First-principles data

## Nd3Fe5GeO14 (No. 143)
PBE+U results
formation energy: -2.46 eV per atom

## Ti3Ir3GeSi2 (No. 189)
PBE results
formation energy: -0.86 eV per atom

## GeBi2Sb2Te7 (No. 164)
LDA results
formation energy: -0.15 eV per atom

## Pt2IrIn (No. 123)
MACE-MPA-0 (machine-learned potential) results
formation energy: -0.18 eV per atom

## Mg2Bi2O7 (No. 12)
LDA results
remark: doubtful: it includes the strain energy of another functional's geometry
formation energy: -1.40 eV per atom

## Cd2Zn2S3Se (No. 160)
WC results
remark: doubtful: it includes the strain energy of another functional's geometry
formation energy: -0.64 eV per atom

## Ge3Hf3N8 (No. 174)
rSCAN results
remark: doubtful: it includes the strain energy of another functional's geometry
formation energy: -0.84 eV per atom

## TaSi2C3 (No. 44)
rev-vdW-DF2 results
formation energy: 0.28 eV per atom

## Ga2Al3N2As3 (No. 160)
PBE results
formation energy: -0.27 eV per atom

## Ga4TeSe3 (No. 156)
PBEsol+D3(BJ) results
remark: doubtful: it includes the strain energy of another functional's geometry
formation energy: -0.45 eV per atom

## calcite-type FeBO3
LDA results
remark: doubtful: it includes the strain energy of another functional's geometry
formation energy: -2.13 eV per atom

## CoRhAl4 (No. 166)
PBE results
formation energy: -0.49 eV per atom

## Li2SnWO6 (No. 146)
revTPSS results
remark: doubtful: it includes the strain energy of another functional's geometry
formation energy: -1.98 eV per atom

## rock-salt SrSe (No. 225)
PBEsol results
formation energy: -2.07 eV per atom
experiment: formation enthalpy = -387 kJ/mol (cubic)

## ZrSnS2Se2 (No. 156)
r2SCAN+D3(BJ) results
formation energy: -1.12 eV per atom

## In2AsSb (Pmn21)
PET-OMat-S (machine-learned potential) results
formation energy: -0.16 eV per atom